Q: What does HSE06 give for a neutral S self-interstitial (S_i) in CsVS2O8 (space group P-3) (36-atom simulation cell)?
A: The calculated gap between the highest occupied and lowest unoccupied levels is 2.794 eV, the cell spin magnetic moment is 6 Bohr magnetons and the largest local spin magnetic moment μ_spin is 1.666 Bohr magnetons.

Q: What does PBEsol give for a Ta-for-Hf substitution (Ta_Hf) (site 2 of 2) in TiHf2NbO8 (space group Pmm2) (site fraction 1/4)?
A: The a is 3.898 angstrom, the lattice parameter b is 3.986 angstrom, the c-axis lattice parameter is 9.742 angstrom, the mean dopant–neighbour distance over the 6 closest atoms is 1.993 angstrom and the atomic volume change ΔΩ/Ω_0 is -1.448 %.

Q: What does r2SCAN give for Ga6Al4As3NP6 (space group C2)?
A: The formation energy from the elements is -0.56 eV atom⁻¹.

Task: estimate the r2SCAN result for an Au-for-Hg substitution (Au_Hg) in K2HgSnSe4 (space group I-42m) (site fraction 1/4).
Answer: substitution energy 1.42 eV

Task: estimate the PBEsol result for an Os-for-Fe substitution (Os_Fe) in FePd5Sb (space group P4/mmm) (site fraction 1/4).
Answer: a 3.895 angstrom, c-axis lattice parameter 7.417 angstrom, mean dopant–neighbour distance over the 12 closest atoms 2.734 angstrom and atomic volume change ΔΩ/Ω_0 0.396 %

Task: estimate the PBEsol result for the (001) face of Co2PdNi6 (space group C2/m) (7.1 Å thick layer).
Answer: ⟨d_NN⟩ 2.376 angstrom, slab thickness d between the centres of the outermost atoms 6.105 angstrom and shortest interatomic distance 2.326 angstrom

Task: estimate the HSE06 result for a Ge-for-Ga substitution (Ge_Ga) in LaPdGaAl (space group R3m) (site fraction 1/8).
Answer: DOS near E_F (about ±0.4 eV) 0.473 states/eV per atom

Q: What does GAM give for a neutral Ga vacancy (site 3 of 4) in Ga4Se3S (space group Pmc21) (32-atom cell, from the pure elements) (remark: doubtful: it includes the strain energy of another functional's geometry)?
A: The ΔE_f is 2.02 eV.

Task: estimate the PBEsol result for a Zr-for-Sc substitution (Zr_Sc) in ScPtNiSn (space group F-43m) (site fraction 1/8).
Answer: a 6.384 angstrom, mean dopant–neighbour distance over the 8 closest atoms 2.727 angstrom and atomic volume change ΔΩ/Ω_0 0.520 %

Q: What does optB86b-vdW give for Ta2W6NbMo (space group Amm2)?
A: The DOS near E_F (about ±0.4 eV) is 0.483 states/eV per atom.

Q: What does HSE06 give for an Al-for-Ni substitution (Al_Ni) in trinickel silicide (Ni3Si) (space group P63/mmc) (site fraction 1/18)?
A: The DOS near E_F (about ±0.4 eV) is 0.328 states/eV per atom.

Task: estimate the r2SCAN result for a Pb-for-Tl substitution (Pb_Tl) in Tl3TaS4 (space group I-43m) (site fraction 1/12).
Answer: a 7.725 angstrom, mean dopant–neighbour distance over the 4 closest atoms 3.038 angstrom and atomic volume change ΔΩ/Ω_0 -0.868 %